Simulation summary

Q: What does DFT (r2SCAN) give for BaZn2F6 [C2/m]?
A: The average surface energy γ_avg of the Wulff particle is 0.39 J/m2, the proportion of the equilibrium particle surface occupied by the dominant facet type is 47 %, the ECS flatness is 1.08, the Wulff shape elongation is 1.66 and the E_f of a 5 nm nanoparticle is -3.040 eV per atom.

Task: estimate the DFT (r2SCAN) result for Mg2 Rh2 U1 [I4/mmm] (face: (0 0 1)).
Answer: average surface energy γ_avg of the Wulff particle 0.97 J/m2, proportion of the equilibrium particle surface occupied by the dominant facet type 37 %, ECS flatness 1.65, Wulff shape elongation 1, E_f of a 5 nm nanoparticle -0.326 eV per atom and A({001})/A_total from the Wulff construction 37 %

Q: What does DFT (r2SCAN) give for PbFCl-type LaSF?
A: The average surface energy γ_avg of the Wulff particle is 0.72 J/m2, the proportion of the equilibrium particle surface occupied by the dominant facet type is 41 %, the ECS flatness is 1.19, the Wulff shape elongation is 1, the ECS sphericity is 0.93 and the E_f of a 5 nm nanoparticle is -3.348 eV per atom.

Q: What does DFT (r2SCAN) give for Ca1 F2 La2 S3 [P4/nmm]?
A: The average surface energy γ_avg of the Wulff particle is 0.60 J/m2, the proportion of the equilibrium particle surface occupied by the dominant facet type is 56 %, the ECS flatness is 1.47, the Wulff shape elongation is 1, the ECS sphericity is 0.86 and the E_f of a 5 nm nanoparticle is -3.078 eV per atom.

Task: estimate the DFT (r2SCAN) result for Ba1 O2 Sr1 [P4mm].
Answer: average surface energy γ_avg of the Wulff particle 0.36 J/m2, proportion of the equilibrium particle surface occupied by the dominant facet type 56 %, ECS flatness 1.55, Wulff shape elongation 1, ECS sphericity 0.79 and E_f of a 5 nm nanoparticle -2.767 eV per atom

Task: estimate the DFT (PBEsol) result for Co4 I1 Pr2 Th1 [P-6m2].
Answer: average surface energy γ_avg of the Wulff particle 0.82 J/m2, proportion of the equilibrium particle surface occupied by the dominant facet type 55 %, ECS flatness 2.84, Wulff shape elongation 1, ECS sphericity 0.78 and E_f of a 5 nm nanoparticle -0.260 eV per atom

Q: What does DFT (r2SCAN) give for O4 Sr1 U1 [R-3m]?
A: The average surface energy γ_avg of the Wulff particle is 0.70 J/m2, the proportion of the equilibrium particle surface occupied by the dominant facet type is 93 %, the ECS flatness is 1, the Wulff shape elongation is 1.8, the ECS sphericity is 0.79 and the E_f of a 5 nm nanoparticle is -3.360 eV per atom.

Q: What does DFT (r2SCAN) give for TaO(PO4) [P4/n]?
A: The average surface energy γ_avg of the Wulff particle is 1.04 J/m2, the proportion of the equilibrium particle surface occupied by the dominant facet type is 50 %, the ECS flatness is 2.32, the Wulff shape elongation is 1, the ECS sphericity is 0.78 and the E_f of a 5 nm nanoparticle is -2.672 eV per atom.

Task: estimate the DFT (r2SCAN) result for Al1 B1 Ba1 O4 [Cccm].
Answer: average surface energy γ_avg of the Wulff particle 0.46 J/m2, proportion of the equilibrium particle surface occupied by the dominant facet type 46 %, ECS flatness 1.77, Wulff shape elongation 2.14, ECS sphericity 0.74 and E_f of a 5 nm nanoparticle -3.027 eV per atom

Task: estimate the DFT (r2SCAN) result for Ra3AcRhO6 [R-3c].
Answer: average surface energy γ_avg of the Wulff particle 0.79 J/m2, proportion of the equilibrium particle surface occupied by the dominant facet type 49 %, ECS flatness 1, Wulff shape elongation 1.71, ECS sphericity 0.91 and E_f of a 5 nm nanoparticle -2.393 eV per atom

Q: What does DFT (r2SCAN) give for Al1 B4 Ta1 [P6/mmm]?
A: The average surface energy γ_avg of the Wulff particle is 1.98 J/m2, the ECS flatness is 1.83, the Wulff shape elongation is 1, the ECS sphericity is 0.88 and the E_f of a 5 nm nanoparticle is -0.233 eV per atom.

Q: What does DFT (r2SCAN) give for LaAuAl4Ge2 [R-3m]?
A: The average surface energy γ_avg of the Wulff particle is 0.92 J/m2, the proportion of the equilibrium particle surface occupied by the dominant facet type is 69 %, the ECS flatness is 1, the Wulff shape elongation is 1.1, the ECS sphericity is 0.89 and the E_f of a 5 nm nanoparticle is -0.385 eV per atom.

Q: What does DFT (r2SCAN) give for LiOCN [R3m]?
A: The average surface energy γ_avg of the Wulff particle is 0.22 J/m2, the proportion of the equilibrium particle surface occupied by the dominant facet type is 74 %, the ECS flatness is 1, the Wulff shape elongation is 2.01, the ECS sphericity is 0.78 and the E_f of a 5 nm nanoparticle is -1.048 eV per atom.

Q: What does DFT (r2SCAN) give for Ca1 K2 O12 Sb4 [R-3]?
A: The average surface energy γ_avg of the Wulff particle is 0.51 J/m2, the proportion of the equilibrium particle surface occupied by the dominant facet type is 58 %, the ECS flatness is 3.4, the Wulff shape elongation is 1 and the E_f of a 5 nm nanoparticle is -1.835 eV per atom.

Task: estimate the DFT (r2SCAN) result for Np1 O1 Se1 [P4/nmm] (face: (0 0 1)).
Answer: average surface energy γ_avg of the Wulff particle 0.59 J/m2, proportion of the equilibrium particle surface occupied by the dominant facet type 64 %, Wulff shape elongation 1 and A({001})/A_total from the Wulff construction 64 %

Task: estimate the DFT (r2SCAN) result for Al1 C2 Li1 O6 [R-3].
Answer: average surface energy γ_avg of the Wulff particle 0.60 J/m2, proportion of the equilibrium particle surface occupied by the dominant facet type 51 %, ECS flatness 2.02, Wulff shape elongation 1, ECS sphericity 0.84 and E_f of a 5 nm nanoparticle -2.050 eV per atom

Q: What does DFT (r2SCAN) give for Be1 Eu2 F2 Si1 [R3m]?
A: The average surface energy γ_avg of the Wulff particle is 0.65 J/m2, the proportion of the equilibrium particle surface occupied by the dominant facet type is 47 %, the ECS flatness is 1.92, the Wulff shape elongation is 1, the ECS sphericity is 0.83 and the E_f of a 5 nm nanoparticle is -2.109 eV per atom.

Q: What does DFT (r2SCAN) give for Ruddlesden–Popper NaLaTiO4?
A: The average surface energy γ_avg of the Wulff particle is 0.73 J/m2, the proportion of the equilibrium particle surface occupied by the dominant facet type is 49 %, the ECS flatness is 2.01, the Wulff shape elongation is 1, the ECS sphericity is 0.82 and the E_f of a 5 nm nanoparticle is -3.153 eV per atom.

Q: What does DFT (r2SCAN) give for rock-salt YN [Fm-3m]?
A: The average surface energy γ_avg of the Wulff particle is 1.13 J/m2, the proportion of the equilibrium particle surface occupied by the dominant facet type is 100 %, the ECS flatness is 1, the Wulff shape elongation is 1, the ECS sphericity is 0.81 and the E_f of a 5 nm nanoparticle is -1.805 eV per atom.

Task: estimate the DFT (r2SCAN) result for TmScS3 [R-3].
Answer: average surface energy γ_avg of the Wulff particle 0.52 J/m2, proportion of the equilibrium particle surface occupied by the dominant facet type 51 %, ECS flatness 2.05, Wulff shape elongation 1, ECS sphericity 0.80 and E_f of a 5 nm nanoparticle -2.160 eV per atom

Q: What does DFT (r2SCAN) give for sinoite (Si2ON2)?
A: The average surface energy γ_avg of the Wulff particle is 2.32 J/m2.

Q: What does DFT (r2SCAN) give for Hf2N2Te [P-3m1]?
A: The average surface energy γ_avg of the Wulff particle is 0.70 J/m2, the ECS flatness is 1.21, the Wulff shape elongation is 1 and the E_f of a 5 nm nanoparticle is -1.528 eV per atom.

Task: estimate the DFT (r2SCAN) result for anosovite-type Ta3N5.
Answer: average surface energy γ_avg of the Wulff particle 1.31 J/m2, proportion of the equilibrium particle surface occupied by the dominant facet type 43 %, ECS flatness 1.06, Wulff shape elongation 1.07, ECS sphericity 0.87 and E_f of a 5 nm nanoparticle -1.130 eV per atom

Task: estimate the DFT (r2SCAN) result for C5 Hg4 Nb2 Ta8 [R-3m].
Answer: average surface energy γ_avg of the Wulff particle 0.66 J/m2, proportion of the equilibrium particle surface occupied by the dominant facet type 80 %, ECS flatness 7.74, Wulff shape elongation 1, ECS sphericity 0.49 and E_f of a 5 nm nanoparticle -0.346 eV per atom

Task: estimate the DFT (r2SCAN) result for B4 Mg1 Ta1 [P6/mmm].
Answer: average surface energy γ_avg of the Wulff particle 2.23 J/m2, ECS flatness 1.59, Wulff shape elongation 1, ECS sphericity 0.90 and E_f of a 5 nm nanoparticle -0.333 eV per atom

Task: estimate the DFT (r2SCAN) result for LiSbO3 [R-3].
Answer: average surface energy γ_avg of the Wulff particle 0.49 J/m2, proportion of the equilibrium particle surface occupied by the dominant facet type 63 %, ECS flatness 5.5, Wulff shape elongation 1, ECS sphericity 0.60 and E_f of a 5 nm nanoparticle -1.754 eV per atom

Q: What does DFT (r2SCAN) give for Ba1 Hf1 N2 [P4/nmm]?
A: The average surface energy γ_avg of the Wulff particle is 0.91 J/m2, the proportion of the equilibrium particle surface occupied by the dominant facet type is 47 %, the ECS flatness is 1.91, the Wulff shape elongation is 1, the ECS sphericity is 0.83 and the E_f of a 5 nm nanoparticle is -1.429 eV per atom.

Task: estimate the DFT (r2SCAN) result for Hg2Zr5N4 [P-3m1].
Answer: average surface energy γ_avg of the Wulff particle 1.16 J/m2, proportion of the equilibrium particle surface occupied by the dominant facet type 64 %, ECS flatness 1.57, Wulff shape elongation 1 and E_f of a 5 nm nanoparticle -1.304 eV per atom

Q: What does DFT (r2SCAN) give for La1 Mg1 Si1 [I4/mmm]?
A: The average surface energy γ_avg of the Wulff particle is 0.81 J/m2, the proportion of the equilibrium particle surface occupied by the dominant facet type is 37 %, the ECS flatness is 1.52, the Wulff shape elongation is 1 and the E_f of a 5 nm nanoparticle is -0.403 eV per atom.

Q: What does DFT (r2SCAN) give for MoSi2-type Hf2Cu?
A: The average surface energy γ_avg of the Wulff particle is 2.04 J/m2, the ECS flatness is 1.11, the Wulff shape elongation is 1, the ECS sphericity is 0.96 and the E_f of a 5 nm nanoparticle is 0.142 eV per atom.

Q: What does DFT (r2SCAN) give for wakefieldite (YVO4)?
A: The average surface energy γ_avg of the Wulff particle is 0.79 J/m2, the proportion of the equilibrium particle surface occupied by the dominant facet type is 65 %, the ECS flatness is 1, the Wulff shape elongation is 1.72, the ECS sphericity is 0.84 and the E_f of a 5 nm nanoparticle is -3.201 eV per atom.

Q: What does DFT (r2SCAN) give for CaTm2HfS6 [R3]?
A: The average surface energy γ_avg of the Wulff particle is 0.62 J/m2, the proportion of the equilibrium particle surface occupied by the dominant facet type is 62 %, the ECS flatness is 1.36, the Wulff shape elongation is 1, the ECS sphericity is 0.87 and the E_f of a 5 nm nanoparticle is -2.066 eV per atom.